First-principles data

Gd2CuPtAl8Ge4 in No. 12 by HSE06 -> magnetic moment per atom 0.89 μB per atom
Pb2Sn2HgS5 in No. 8, +0.5% isotropic strain within the (001) plane by HSE06 -> distance from sulfur to the furthest atom in its first coordination sphere 3.167 angstrom, strain component in the direction normal to (001) -0.394 %
Tl2Ti2O7 in No. 12, fixed In2Ti2O7 cell by DD-r²SCANH -> computed band gap E_g 3.97 eV
PtAg2CuSn2 in No. 71 by PBEsol -> density 10.78 g cm⁻³, mean nearest-neighbor separation 2.719 angstrom, lattice parameter along the a axis 3.908 angstrom, b-axis length 4.291 angstrom, unit-cell parameter c 13.08 angstrom, mean Pt-site bond distance (CN = 12) 2.827 angstrom
AgGaSTe in No. 46, pressurized to 4.5 GPa by LDA -> directional harmonic mean hole mass ⟨1/m_h*⟩⁻¹ 0.597 m₀
Hf2WPt in No. 123 by HSE06 (remark: without LO-TO splitting) -> highest phonon wavenumber at q = 0 (without LO–TO splitting) 182 1/cm
CrMoB8 in Pmn21, at 8 GPa by HSE06 -> N(E) within ~0.4 eV of E_F 0.062 states/eV per atom
Sn2HfS4Se2 in No. 12 by r²SCAN+rVV10 (remark: doubtful: it includes the strain energy of another functional's geometry) -> heat of formation -0.88 eV/atom